Computed values

With HSE, we obtain for a Si dangling bond (backed by three Si, a centre of the Pb family) with added F near the interface of SiO₂ on Si(001), model 3 (at a depth of 0.9 Å in the Si from interface 1) (remark: one site in one model; shallow levels aren't counted; a lower structure may be missing) a Fermi-level-independent charge state within the band gap of Si of 0.00 e.